Formula & Space group & Functional & N(E) within ~0.2 eV of E_F [states/eV per atom] & Spin polarization near the Fermi level [%] & Maximum atom-resolved spin moment [μ_B] \\
\hline
monoclinic Fe5Ni & P2/m, no. 10 & r²SCAN & 0.616 & -57.61 & 2.900 \\